rev-vdW-DF2 predicts that SiCl3OC(CH3)(CHC(CH3)(O)) adsorbed on Ni/Si-terminated NiSi(010) (axes b < a < c) (remark: a lower, chelated state may have been missed) has a longest silicon-chlorine bond length in the adsorbate of 2.04 angstrom.